Computed values

| Crystal | Symmetry | System | Functional | Result |
|---|---|---|---|---|
| Ge6C | C2/m | As substituting for Ge (site 5 of 6), 1 in 24 | GFN1-xTB (tight binding) | density of electronic states g(E) within roughly 0.4 eV on either side of the Fermi level 0.188 states/eV per atom |
| SnGe3 | R3m | neutral Ge vacancy defect (v_Ge) (site 3 of 6), supercell of 32 atoms | r²SCAN+SOC | density of electronic states g(E) within roughly 0.4 eV on either side of the Fermi level 0.135 states/eV per atom |
| Y2HfP3 | P-3m1 | neutral Y vacancy defect (v_Y), supercell of 24 atoms | PBEsol | density of electronic states g(E) within roughly 0.4 eV on either side of the Fermi level 0.254 states/eV per atom |
| Ba3Ga5 | P6_3/mmc | neutral Ba vacancy defect (v_Ba) (18-fold site), supercell of 32 atoms | HSE06 | density of electronic states g(E) within roughly 0.4 eV on either side of the Fermi level 0.323 states/eV per atom |
| Ta5Nb2MoC8 | C2/m | Sc on the Ta site (Sc_Ta) (site 1 of 4), 1 of 10 replaced | HSE06 | density of electronic states g(E) within roughly 0.4 eV on either side of the Fermi level 0.266 states/eV per atom |
| SrLaIr4Ge4 | P4/mmm | - | LDA | density of electronic states g(E) within roughly 0.4 eV on either side of the Fermi level 0.392 states/eV per atom |
| ZrTi3Zn8 | P3m1 | - | r²SCAN | density of electronic states g(E) within roughly 0.4 eV on either side of the Fermi level 0.438 states/eV per atom; spin polarisation near the Fermi level -7.21 %; highest spin magnetic moment among all atomic sites 1.435 μ_B |
| Pt3AuSb8 | R-3 | Sn substituting for Sb (next to 1 Au, 2 Pt and 1 Sb), 1 in 16 | WC | density of electronic states g(E) within roughly 0.4 eV on either side of the Fermi level 0.279 states/eV per atom |
| FePt6 | Immm | - | PBEsol | density of electronic states g(E) within roughly 0.4 eV on either side of the Fermi level 1.194 states/eV per atom; spin polarisation near the Fermi level -2.12 %; highest spin magnetic moment among all atomic sites 3.019 μ_B |
| W5MoIr5Cu | Pm | Re substituting for W (site 5 of 5), 1 in 10 | optB86b-vdW | density of electronic states g(E) within roughly 0.4 eV on either side of the Fermi level 0.589 states/eV per atom |
| Sc2Rh5B2Ge | P4/mbm | As on the Ge site (As_Ge), 1 of 4 replaced | HSE06 | density of electronic states g(E) within roughly 0.4 eV on either side of the Fermi level 0.181 states/eV per atom |
| ScFeAl2 | P4/mmm | neutral Sc-on-Al antisite, 32-atom cell | PBEsol | density of electronic states g(E) within roughly 0.4 eV on either side of the Fermi level 0.920 states/eV per atom; spin polarisation near the Fermi level 7.38 %; net μ_spin per cell 2.478 μ_B; highest spin magnetic moment among all atomic sites 0.239 μ_B |
| CaCo3B2 | P6/mmm | - | HISS | density of electronic states g(E) within roughly 0.4 eV on either side of the Fermi level 0.124 states/eV per atom |
| Ta2Nb3VC3 | P3m1 | Cr substituting for V, 1 in 4 | HSE06 | density of electronic states g(E) within roughly 0.4 eV on either side of the Fermi level 0.264 states/eV per atom |
| B2 RuAl | Pm-3m | Co substituting for Ru, 1 in 16 | LDA | density of electronic states g(E) within roughly 0.4 eV on either side of the Fermi level 0.767 states/eV per atom |
| Ba3Ir4In4 | I-42m | neutral N at an interstitial site (N_i), supercell of 33 atoms | r²SCAN+SOC | density of electronic states g(E) within roughly 0.4 eV on either side of the Fermi level 0.605 states/eV per atom |
| CaPd12 | P6/mmm | Cd on the Pd site (Cd_Pd) (15-fold site), with 2.78% cadmium | HSEsol | density of electronic states g(E) within roughly 0.4 eV on either side of the Fermi level 0.794 states/eV per atom |
| Ti2Ir3Rh3 | P-6m2 | Mn on the Ti site (Mn_Ti) (site 2 of 2), 1 of 6 replaced | HSE06 | density of electronic states g(E) within roughly 0.4 eV on either side of the Fermi level 0.535 states/eV per atom; spin polarisation near the Fermi level 0.00 %; net μ_spin per cell 4.029 μ_B; highest spin magnetic moment among all atomic sites 4.181 μ_B |
| Hf2Ta2V3C7 | R-3m | Zr on the Hf site (Zr_Hf), with 16.7% zirconium | PBEsol | density of electronic states g(E) within roughly 0.4 eV on either side of the Fermi level 0.417 states/eV per atom |
| Co5Ga6 | Immm | - | r²SCAN | density of electronic states g(E) within roughly 0.4 eV on either side of the Fermi level 0.472 states/eV per atom |
| Nb5Fe | C2/m | - | r²SCAN+rVV10 | density of electronic states g(E) within roughly 0.4 eV on either side of the Fermi level 0.950 states/eV per atom; spin polarisation near the Fermi level -4.05 %; highest spin magnetic moment among all atomic sites 2.071 μ_B |
| Sc7Ga3N2 | Cmmm | neutral N vacancy defect (v_N), supercell of 24 atoms | PBEsol | density of electronic states g(E) within roughly 0.4 eV on either side of the Fermi level 0.660 states/eV per atom |
| HfIrRhNi | Pmmm | neutral Ni-on-Ir antisite, 32-atom cell | PBEsol | density of electronic states g(E) within roughly 0.4 eV on either side of the Fermi level 0.869 states/eV per atom |
| NiAs-type AlP | P63/mmc | Bi substituting for Al, 1 in 24 | r²SCAN+SOC | density of electronic states g(E) within roughly 0.4 eV on either side of the Fermi level 0.141 states/eV per atom |